{"compound": "YInP2Se6", "space_group": "P21", "method": "r2SCAN, of the electrons alone, at long wavelengths", "optical index n": 2.802, "optical birefringence": 0.072}
{"compound": "MgRh5Hg2B2", "space_group": "P4/mbm", "method": "a learned potential, Reuss's bound at 300 K, on a structure that the potential relaxed and DFT didn't", "Reuss bulk modulus at room temperature from a machine-learning interatomic potential [GPa]": 162}
{"compound": "In2ZrBr6", "space_group": "I4/m", "method": "r2SCAN+rVV10 with independent particles and HSE06's gap, where absorption reaches 1 per μm", "remark": "by direct transitions alone, 0.29 eV above the indirect gap", "photon energy at which the absorption coefficient reaches 1 μm⁻¹ [eV]": 3.27}
{"compound": "RbZnPS₄", "space_group": "I4̄", "method": "r2SCAN+rVV10", "density [g/cm³]": 2.90, "decomposition energy ΔEd (compound minus competing phases) [meV per atom]": 22, "cohesive energy per atom [eV per atom]": 3.47}
{"compound": "sodium zinc gallium oxide NaZn₂GaO₄", "space_group": "I4̄2m", "method": "HSE06", "calculated electronic band gap [eV]": 3.35}
{"compound": "lanthanum iodide LaI₃", "space_group": "Cmcm", "experiment": "formation enthalpy -656.9 kJ/mol (298 K)", "method": "HSE06+D3", "E_form [eV per atom]": -1.76}
{"compound": "ScTiMo2C4", "space_group": "P-3m1", "method": "r2SCAN", "logarithmic average phonon frequency ω_log in r2SCAN [meV]": 32.9, "clean-limit London penetration depth (r2SCAN) [nm]": 96, "clean-limit coherence length (r2SCAN) [nm]": 3, "relative spread of the superconducting gap Δk across the Fermi surface in r2SCAN [%]": 22, "electron–phonon coupling constant times mean square phonon energy in r2SCAN [meV²]": 2732}
{"compound": "HfMoAs4", "space_group": "Cm", "method": "r2SCAN+rVV10", "E_form [eV per atom]": -0.55}
{"compound": "delta-YH2", "space_group": "Fm-3m", "method": "r2SCAN+rVV10", "magnetic moment [Bohr magnetons per atom]": 0.00}
{"compound": "NaSnP", "space_group": "P63mc", "method": "at 0 K, r2SCAN+rVV10", "largest clamped electro-optic coefficient [pm/V]": 2.11, "maximum n³r (clamped) [pm/V]": 36.4, "clamped (n³r/ε)_max with ε along the field [pm/V]": 3.43}
{"compound": "cubic CsPbI₃", "method": "DD-r2SCANH with spin-orbit coupling", "DD-r²SCANH direct–fundamental gap difference Eg,dir − Eg [eV]": 0.00}
{"compound": "Li-Zn-In compound Li₂ZnIn₂", "space_group": "I4₁/amd", "method": "r2SCAN, from the optical spectrum", "plasma frequency of the Drude term [eV]": 6.47}
{"compound": "ZrPt", "space_group": "Cmcm", "method": "PBEsol", "magnetic moment [Bohr magnetons per atom]": 0.00}
{"compound": "Si₂H(OH)", "space_group": "Cm", "method": "r2SCAN+rVV10", "E_form [eV per atom]": -0.58}
{"compound": "ytterbium silver antimonide YbAgSb₂", "space_group": "P4/nmm", "method": "r2SCAN+rVV10", "cell volume per atom [Å3/atom]": 23.9}
{"compound": "Ba₂SbI", "space_group": "P6₃/mmc", "method": "r2SCAN+rVV10", "cell volume per atom [Å3/atom]": 45.6}
{"compound": "lithium silver niobium oxide LiAgNb₂O₆", "space_group": "R3̄", "method": "r2SCAN+rVV10", "cell volume per atom [Å3/atom]": 12.2}
{"compound": "SnI₃Cl₃", "space_group": "P1̄", "method": "an independent-particle absorption spectrum (r2SCAN+rVV10, shifted to HSE06's gap)", "birefringence Δn at 589 nm": 0.792, "index of refraction at 589 nm": 2.54, "calculated optical absorption edge minus bandgap [eV]": 0.21}
{"compound": "ZnGe₂As₂S₂", "space_group": "P3̄m1", "method": "r2SCAN+rVV10", "E_form [eV per atom]": -0.33}
{"compound": "Na₂Ba₂OTe₂", "space_group": "I4/mmm", "method": "an independent-particle absorption spectrum (r2SCAN, shifted to r2SCAN+rVV10's gap)", "calculated optical absorption edge minus bandgap [eV]": 0.29}
{"compound": "Pb(SCN)₂", "space_group": "Pm", "experiment": "Pb(SCN)2 (C2/c): density 3.82 g/cm³ (given as specific gravity)", "method": "r2SCAN", "density [g/cm³]": 3.54, "decomposition energy ΔEd (compound minus competing phases) [meV per atom]": 285, "cohesive energy per atom [eV per atom]": 4.70}
{"compound": "TlGeBr₂Cl", "space_group": "Cm", "method": "PBE0", "cell volume per atom [Å3/atom]": 37.5}
{"compound": "NbO₂I", "space_group": "Ama2", "method": "r2SCAN, of the electrons alone", "optical birefringence": 0.219, "optical index n": 2.510}
{"compound": "LiAuO2", "space_group": "C2/m", "method": "r2SCAN", "density [g/cm³]": 8.65, "decomposition energy ΔEd (compound minus competing phases) [meV per atom]": 84}